| formula | system | theory | remark | result |
|---|---|---|---|---|
| a-SiN:H with 20 at.% H (Si44N62H26 model) | reaction Si-N + NH3 → Si-NH2 + H-N of one molecule with one Si-N bond, at one 1.78 Å bond picked for a low transition state, with the attacked Si bonded to 1 H and 3 N, and the leaving N to 3 Si at angles of 107° and 120° to the bond, before the molecule comes | r2SCAN+rVV10 | the glass is a bond-switching model | Bader charge of the attacked Si 2.97 e; Bader charge of the leaving N -2.31 e |
| amorphous Si42C10O64 cell representing H-free SiOC with 9 at.% C | reaction Si-C + NH3 → Si-NH2 + H-C of one molecule with one Si-C bond, at one 1.89 Å bond picked as typical, with the attacked Si bonded to 3 O and 1 C, and the leaving C to 4 Si at angles of 107°, 114° and 117° to the bond, in the product | r2SCAN+rVV10 | the glass is a bond-switching model | Bader charge of the attacked Si 3.20 e; Bader charge of the leaving C -2.15 e; Bader charge of the molecule's N -1.66 e; Bader charge of the transferred H 0.04 e |
| porous organosilicate glass (SiCOH) with two methyl groups to three Si (modelled as Si27C18O45H54) | reaction Si-CH3 + H2 → Si-H + CH4 of one molecule with one Si-CH3 bond, at one 1.84 Å bond picked as typical, with the attacked Si bonded to 3 O and 1 C, and the leaving C to 3 H and 1 Si at angles of 111°, 111° and 111° to the bond, before the molecule comes | r2SCAN+rVV10 | the glass is a bond-switching model | Bader charge of the attacked Si 3.15 e; Bader charge of the leaving C -0.76 e |
| low-k organosilicate glass (SiCOH) with a 1:3 CH3:Si ratio (Si30C10O55H30 supercell) | reaction Si-O + H2 → Si-H + H-O of one molecule with one Si-O bond, at one 1.63 Å bond picked for a low product, with the attacked Si bonded to 3 O and 1 C, and the leaving O to 2 Si at an angle of 145° to the bond, with the molecule beside it, before it reacts | r2SCAN+rVV10 | the glass is a bond-switching model | Bader charge of the attacked Si 3.16 e; Bader charge of the leaving O -1.64 e; Bader charge of the molecule's attacking H -0.02 e; Bader charge of the transferred H 0.02 e |
| a-SiCN:H with 39 at.% H (modeled as Si36N22C28H54) | reaction Si-C + H2S → Si-SH + H-C of one molecule with one Si-C bond, pre-reaction complex at one 1.92 Å Si–C bond chosen for a low-energy transition state, attacked Si bonded to 2 N and 2 C, leaving C bonded to 1 H and 3 Si at 93°, 102° and 146° to that bond | r2SCAN+rVV10 | the glass is a bond-switching model | Bader charge of the attacked Si 2.87 e; Bader charge of the leaving C -2.12 e; Bader charge of the molecule's S 0.05 e; Bader charge of the transferred H -0.03 e |
| glassy Si3N4 | reaction Si-N + HCl → Si-Cl + H-N of one molecule with one Si-N bond, at one 1.77 Å bond picked for a low transition state, with the attacked Si bonded to 4 N, and the leaving N to 3 Si at angles of 108° and 123° to the bond, before the molecule comes | r2SCAN+rVV10 | a learned potential made the glass | Bader charge of the attacked Si 3.10 e; Bader charge of the leaving N -2.28 e |
| amorphous SiOₓ with x = 1.75 (modelled as Si40O70) | reaction Si-O + HF → Si-F + H-O of one molecule with one Si-O bond, at one 1.63 Å bond picked for a low product, with the attacked Si bonded to 4 O, and the leaving O to 2 Si at an angle of 139° to the bond, in the product | r2SCAN+rVV10 | the glass is a bond-switching model | Bader charge of the attacked Si 3.28 e; Bader charge of the leaving O -1.46 e; Bader charge of the molecule's F -0.85 e; Bader charge of the transferred H 0.65 e |
| glassy Si4O5N2 | reaction Si-N + H2O → Si-OH + H-N of one molecule with one Si-N bond, at one 1.84 Å bond picked for a low transition state and for a low product, with the attacked Si bonded to 3 O and 1 N, and the leaving N to 3 Si at angles of 110° and 142° to the bond, with the molecule beside it, before it reacts | r2SCAN+rVV10 | a learned potential made the glass | Bader charge of the attacked Si 3.22 e; Bader charge of the leaving N -2.25 e; Bader charge of the molecule's O -1.39 e; Bader charge of the transferred H 0.68 e |
| hydrogenated amorphous silicon-carbon alloy (a-SiC:H) with 42 at.% H (model composition Si40C44H60) | reaction Si-CH3 + HF → Si-F + CH4 of one molecule with one Si-CH3 bond, at one 1.89 Å bond picked for a low product, with the attacked Si bonded to 4 C, and the leaving C to 3 H and 1 Si at angles of 104°, 109° and 122° to the bond, with the molecule beside it, before it reacts | r2SCAN+rVV10 | the glass is a bond-switching model | Bader charge of the attacked Si 2.79 e; Bader charge of the leaving C -0.70 e; Bader charge of the molecule's F -0.78 e; Bader charge of the transferred H 0.71 e |
| a-SiO_x with x = 1.5 (simulation cell: Si44O66) | reaction Si-Si + NH3 → Si-NH2 + H-Si of one molecule with one Si-Si bond, at one 2.29 Å bond picked as typical, with the attacked Si bonded to 2 O and 2 Si, and the leaving Si to 1 O and 3 Si at angles of 101°, 104° and 110° to the bond, with the molecule beside it, before it reacts | r2SCAN+rVV10 | the glass is a bond-switching model | Bader charge of the attacked Si 1.53 e; Bader charge of the leaving Si 1.20 e; Bader charge of the molecule's N -1.20 e; Bader charge of the transferred H 0.40 e |
| organosilica glass (SiCOH) with equimolar CH3 and Si (model composition Si22C22O33H66) | reaction Si-CH3 + HCl → Si-Cl + CH4 of one molecule with one Si-CH3 bond, at one 1.85 Å bond picked for a low product, with the attacked Si bonded to 2 O and 2 C, and the leaving C to 3 H and 1 Si at angles of 110°, 111° and 112° to the bond, in the product | r2SCAN+rVV10 | the glass is a bond-switching model | Bader charge of the attacked Si 3.08 e; Bader charge of the molecule's Cl -0.78 e |
| glassy Hf2Si2O5N2 | reaction Si-O + H2O → Si-OH + H-O of one molecule with one Si-O bond, at one 1.62 Å bond picked for a low transition state and for a low product, with the attacked Si bonded to 3 O and 1 N, and the leaving O to 2 Si at an angle of 132° to the bond, at the transition state | r2SCAN+rVV10 | a learned potential made the glass; other bonds change too | Bader charge of the attacked Si 3.16 e; Bader charge of the leaving O -1.53 e; Bader charge of the molecule's O -1.38 e; Bader charge of the transferred H 0.66 e |
| amorphous Si36O75H6 cell representing SiO2 with one OH per six silicon atoms | reaction Si-O + NH3 → Si-NH2 + H-O of one molecule with one Si-O bond, at one 1.62 Å bond picked for a low product, with the attacked Si bonded to 4 O, and the leaving O to 2 Si at an angle of 152° to the bond, with the molecule beside it, before it reacts | r2SCAN+rVV10 | the glass is a bond-switching model | Bader charge of the attacked Si 3.27 e; Bader charge of the leaving O -1.64 e; Bader charge of the molecule's N -1.20 e; Bader charge of the transferred H 0.44 e |
| organosilicate glass (SiCOH) with CH2 as a quarter of its bridges (modelled as Si32C16O48H32) | reaction Si-C + H2O → Si-OH + H-C of one molecule with one Si-C bond, at one 1.86 Å bond picked for a low transition state, with the attacked Si bonded to 3 O and 1 C, and the leaving C to 2 H and 2 Si at angles of 110°, 110° and 112° to the bond, before the molecule comes | r2SCAN+rVV10 | the glass is a bond-switching model | Bader charge of the attacked Si 3.14 e; Bader charge of the leaving C -1.50 e |
| amorphous SiBCN with 8% H (modelled as Si28B24N54C8H10) | reaction Si-N + NH3 → Si-NH2 + H-N of one molecule with one Si-N bond, at one 1.71 Å bond picked for a low transition state, with the attacked Si bonded to 2 N and 1 C, and the leaving N to 3 Si at angles of 112° and 114° to the bond, at the transition state | r2SCAN+rVV10 | the glass is a bond-switching model; the attacked bond doesn't fully break | Bader charge of the attacked Si 2.94 e; Bader charge of the leaving N -2.14 e; Bader charge of the molecule's N -1.56 e; Bader charge of the transferred H 0.47 e |
| BSG oxide with a 4:15 B-to-Si atomic ratio (simulation cell Si30B8O72) | reaction Si-O + HF → Si-F + H-O of one molecule with one Si-O bond, prior to gas exposure, at one typical 1.61 Å bond between the Si to be attacked (bound to 4 O) and the leaving O (bound to 2 Si, bond angle 148°) | r2SCAN+rVV10 | the glass is a bond-switching model | Bader charge of the attacked Si 3.28 e; Bader charge of the leaving O -1.64 e |
| B- and P-doped silica glass with B:P:Si = 3:2:14 (simulated as Si28B6P4O75) | reaction Si-O + H2O → Si-OH + H-O of one molecule with one Si-O bond, one 1.61 Å bond taken as typical, in a 144° Si–O–Si linkage with 4 O on the attacked Si and 2 Si on the leaving-group O, on reaching the transition state | r2SCAN+rVV10 | the glass is a bond-switching model | Bader charge of the attacked Si 3.26 e; Bader charge of the leaving O -1.53 e; Bader charge of the molecule's O -1.39 e; Bader charge of the transferred H 0.64 e |
| amorphous SiO2 | reaction Si-O + NH3 → Si-NH2 + H-O of one molecule with one Si-O bond, at one 1.65 Å bond picked for a low transition state and for a low product, with the attacked Si bonded to 4 O, and the leaving O to 2 Si at an angle of 157° to the bond, at the transition state | r2SCAN+rVV10 | a learned potential made the glass | Bader charge of the attacked Si 3.23 e; Bader charge of the leaving O -1.56 e; Bader charge of the molecule's N -1.50 e; Bader charge of the transferred H 0.56 e |
| a-SiOCN (11 at.% H, Si40O40N18C10H14 supercell) | reaction Si-O + H2 → Si-H + H-O of one molecule with one Si-O bond, at one 1.66 Å bond picked for a low product, with the attacked Si bonded to 2 O, 1 N and 1 C, and the leaving O to 2 Si at an angle of 172° to the bond, in the product | r2SCAN+rVV10 | the glass is a bond-switching model | Bader charge of the attacked Si 2.97 e; Bader charge of the leaving O -1.50 e; Bader charge of the molecule's attacking H -0.64 e; Bader charge of the transferred H 0.66 e |
| a-SiCN:H with 21 at.% H (modeled as Si46N32C26H28) | reaction Si-H + HF → Si-F + H2 of one molecule with one Si-H bond, at one 1.49 Å bond picked as typical, with the attacked Si bonded to H at 1.49, N at 1.80, C at 1.88 and C at 1.96 Å, and the leaving H to 1 Si, in the product | r2SCAN+rVV10 | the glass is a bond-switching model | Bader charge of the attacked Si 2.94 e; Bader charge of the molecule's F -0.88 e |
| phosphosilicate glass (PSG) with P:Si = 1:8 (Si32P4O74 model) | reaction Si-O + H2O → Si-OH + H-O of one molecule with one Si-O bond, prior to gas exposure, at one typical 1.62 Å bond between the Si to be attacked (bound to 4 O) and the leaving O (bound to 2 Si, bond angle 137°) | r2SCAN+rVV10 | the glass is a bond-switching model | Bader charge of the attacked Si 3.26 e; Bader charge of the leaving O -1.63 e |
| glassy Na2Si2O5 | reaction Si-O + H2O → Si-OH + H-O of one molecule with one Si-O bond, at one 1.67 Å bond picked for a low product, with the attacked Si bonded to 4 O, and the leaving O to 2 Si and 1 Na at angles of 92° and 150° to the bond, in the product | r2SCAN+rVV10 | a learned potential made the glass; other bonds change too | Bader charge of the attacked Si 3.22 e; Bader charge of the leaving O -1.53 e; Bader charge of the molecule's O -1.49 e; Bader charge of the transferred H 0.66 e |
| silicon-rich amorphous SiN:H network in which H makes up 13% of the atoms (Si52N56H16 cell) | reaction Si-H + HF → Si-F + H2 of one molecule with one Si-H bond, at one 1.48 Å bond picked as typical, with the attacked Si bonded to 1 H, 2 N and 1 Si, and the leaving H to 1 Si, before the molecule comes | r2SCAN+rVV10 | the glass is a bond-switching model | Bader charge of the attacked Si 1.90 e; Bader charge of the leaving H -0.66 e |
| FSG (SiOF) with 7 at.% F (modeled as Si36F8O68) | reaction Si-F + HCl → Si-Cl + HF of one molecule with one Si-F bond, at one 1.58 Å bond picked for a low transition state, with the attacked Si bonded to F at 1.58, O at 1.61, O at 1.61 and O at 1.61 Å, and the leaving F to 1 Si, before the molecule comes | r2SCAN+rVV10 | the glass is a bond-switching model | Bader charge of the attacked Si 3.28 e; Bader charge of the leaving F -0.84 e |